Simulation summary

formula  case  functional  remark  log10 of the unblocked reaction probability per gas-surface encounter at 300 °C (no blocking by the layer)
(CH3)3CNH2* → CH3C(CH2)(CH3)NH2* + H* on Rh(111) precovered with 6.0 Cl/nm²  1.01 nm² of surface per periodic cell  harmonic transition-state theory on RPBE//rev-vdW-DF2  the barrier may be too high, as the path starts above the reactants' lowest state; any barrier to entering the layer is left out; may be too fast, as any rise to the separated fragments isn't counted  -16.1
CH3CH2OH* dissociation into CH3CH2O* + H* on the Ru(0001) surface at an acac coverage of 2.5 nm⁻²  1.59 nm² cell, acac: acetylacetonate  harmonic transition-state theory on r2SCAN+rVV10//rev-vdW-DF2  the same calculation in rev-vdW-DF2 missed its lab check on clean surfaces' barriers; the barrier may be too high, as the path starts above the reactants' lowest state; any barrier to entering the layer is left out  -2.4
the reaction H2O* → OH* + H* on Mo(321) precovered with 7.2 Cl per nm²  1.11 nm² cell  harmonic transition-state theory on RPBE//rev-vdW-DF2  any barrier to entering the layer is left out  -5.1
HCOOH* → COOH* + H* on EtCp-precovered Ir(111) (1.9 EtCp/nm²)  1.61 nm² of surface per periodic cell  harmonic transition-state theory on optB88-vdW//rev-vdW-DF2  the same calculation in rev-vdW-DF2 missed its lab check on clean surfaces' barriers; any barrier to entering the layer is left out  -3.4